Simulation summary

Calculations on lanthanum yttrium oxide in Ibca with r2SCAN + SOC yield a valence-band spin-splitting energy of 0.00 meV, a VB spin-splitting coefficient α of 0.00 eV Å, a conduction-band spin splitting Δ$_c$ of 0.00 meV and a conduction-band spin-splitting constant α of 0.00 eV Å.
Calculations on TaNb$_2$W in Fm$\bar{3}$m with r2SCAN yield a calculated E$_{gap}$ of 0.00 eV.
With r2SCAN, we obtain for Ba$_2$YTiO$_6$ in Fm$\bar{3}$m a μ_0M_s of 0.079 T and a Fermi-level spin polarization of -100 %.
Calculations on MgRhAsO$_6$ in P$\bar{3}$1c with r2SCAN yield a ratio of bulk modulus to shear modulus of 1.81, a longitudinal acoustic velocity of 6.88 km s⁻¹, a transverse acoustic velocity of 3.88 km s⁻¹, a Debye-averaged speed of sound of 4.32 km s⁻¹, a Debye characteristic temperature of 589 K and an amorphous limit of the lattice thermal conductivity of 1.7 W/m-K.